Simulation summary

## NiPt3Si4 (Pm), +3% biaxial strain in the (100) plane
SevenNet-0 (machine-learned potential) results
elastic strain energy: 12.20 meV per atom
average in-plane normal stress (+ tensile, − compressive): 4.309 GPa

## Ba2ZnSb2 (Ibam), +1% biaxial strain in the (001) plane
PBEsol results
elastic strain energy: 1.676 meV per atom
average in-plane normal stress (+ tensile, − compressive): 0.786 GPa